DFT results

formula & system & theory & remark & reactive adsorption energy from the gas (negative if exothermic) [eV] \\
\hline
atom of fluorine adsorbed on the GaAs(110) slab with a single OH bound to each uppermost Ga and a single H bound to each uppermost As & coverage 0.74 per nm², reacted: HF (with H from the surface, unbound) & RPBE-D3//r²SCAN+rVV10 & not checked against measurements; the surface is metastable, as it has a lower form; other products may be lower & -3.59 \\
AlMe3 adsorbed on α-quartz SiO2(0001) with 9.7 F per nm² & coverage 0.70 per nm², reacted: split into AlC2H6F (with F from the surface, on F) and CH3 (on Si), 1 Al-C bond opened & RPBE-D3//r²SCAN+rVV10 & not checked against measurements; counts from the monomer, though the vapour can be largely dimers; other products may be lower & -1.16 \\
HBr/monoclinic HfO2(001) adsorption system, bare surface & coverage 0.95 per nm², reacted: split into Br (on Hf) and H (on O), 1 Br-H bond opened & HSE06-D3//r²SCAN+rVV10 & not checked against measurements; the surface is metastable, as it has a lower form & -3.25 \\
AlMe3 adsorbed on fluorinated rutile SnO2(110), with 4.7 terminal F and 4.7 bridging F per nm² & coverage 0.78 per nm², reacted: its Al on 2 F, rearranged, and in the adsorbate 1 Al-C bond opened and 1 C-C bond formed & rev-vdW-DF2//r²SCAN+rVV10 & not checked against measurements; electrons probably enter the slab's conduction band, so it's sensitive to the cell and method; depends on the slab's thickness; counts from the monomer, though the vapour can be largely dimers & -4.37 \\
HCl adsorbed on the bare a-Al2O3 surface (a = amorphous) & coverage 0.90 per nm², reacted: split into Cl (on Al) and H (on O), 1 Cl-H bond opened & HSE06-D3//r²SCAN+rVV10 & not checked against measurements; one small patch, and a learned potential made the glass; other products may be lower & -2.41 \\
H2S/Mo(110), clean surface & coverage 0.89 per nm², reacted: split into S (on Mo) and 2 × H (on Mo), 2 S-H bonds opened & vdW-DF2 & the same calculation in r2SCAN+rVV10 missed its lab check; other products may be lower & -3.70 \\
InMe3 adsorbed on Si(100)-(2×1), with one F on each dimer atom & coverage 0.85 per nm², reacted: split into InC2H6F (with F from the surface, unbound) and CH3 (on Si), 1 In-C bond opened & HSE06-D3//r²SCAN+rVV10 & not checked against measurements; other products may be lower & -1.65 \\
hexafluorobutadiene adsorbed on Ge(100)-(2×1), with one H on each dimer atom & coverage 0.78 per nm², reacted: C4HF6 (with H from the surface, on Ge), 1 C-F bond opened and 1 C-F bond formed & rev-vdW-DF2//r²SCAN+rVV10 & not checked against measurements; other products may be lower & -2.15 \\
SF6/W(110), clean surface & coverage 0.88 per nm², reacted: split into SF (on W) and 5 × F (on W), 5 S-F bonds opened & rev-vdW-DF2 & the same calculation in r2SCAN+rVV10 missed its lab check; other products may be lower & -11.63 \\
Si2Cl6 adsorbed on Ru(0001), with a quarter layer of O in hcp hollows (2×2) & coverage 0.99 per nm², reacted: split into Si2Cl4 (on O and Ru) and 2 × Cl (on Ru), 2 Si-Cl bonds opened & vdW-DF2 & not checked against measurements; other products may be lower & -2.06 \\
AsH3 adsorbate on the unpassivated Ta-terminated θ-TaN(0001) surface & coverage 1.12 per nm², reacted: split into AsH (on Ta) and 2 × H (on Ta), 2 As-H bonds opened & r²SCAN+rVV10 & this method missed its lab check; the surface is metastable, as it has a lower form & -5.97 \\
HF adsorbed on hydroxylated monoclinic ZrO2(-111), with 2.3 terminal OH, 2.3 bridging OH and 2.3 H2O per nm² & coverage 0.75 per nm², reacted: split into F (on Zr) and H (on O), 1 F-H bond opened & r²SCAN+rVV10 & not checked against measurements; other products may be lower & -1.77 \\
tBuOH adsorbed on Si0.5Ge0.5(100)-(2×1), with one H on each dimer atom & coverage 0.82 per nm², reacted: split into C4H9O (on Si) and H (on Ge), 1 O-H bond opened & RPBE-D3//r²SCAN+rVV10 & not checked against measurements; one random arrangement of the alloy; other products may be lower & -0.72 \\
ZnMe2 adsorbed on bare CoSi2(111), ending in a Si-Co-Si trilayer & coverage 0.91 per nm², reacted: split into ZnCH3 (on Co) and CH3 (on Si), 1 Zn-C bond opened & vdW-DF2 & not checked against measurements; other products may be lower & -1.50 \\
CO adsorbed on amorphous InGaZnO4 with 6.9 OH per nm² & coverage 0.86 per nm², reacted: CHO2 (with OH from the surface, on In and Zn) & r²SCAN+rVV10 & not checked against measurements; one small patch, and a learned potential made the glass; the surface is metastable, as it has a lower form; other products may be lower & -0.54 \\
GaCl3 adsorbed on the hydroxylated (0001) surface of wurtzite ZnO with 5.6 bridging OH per nm² & coverage 0.92 per nm², reacted: split into GaCl2 (on O and Zn) and Cl (on Zn), 1 Ga-Cl bond opened & r²SCAN+rVV10 & not checked against measurements; the slab has an unscreened polarization field; counts from the monomer, though the vapour can be largely dimers; other products may be lower & -4.16 \\